DFT results

At the PET-OMat-S+D3(BJ) (machine-learned potential) level, La substituting for Sr in Sr3ScRhO6 [R-3c] (1 in 12) shows a substitution energy of -1.10 eV. According to DFT (PBEsol), P substituting for O (next to 6 Sr) in BaSr3O4 [Pm-3m] (1 in 16) has a substitution energy of 5.69 eV.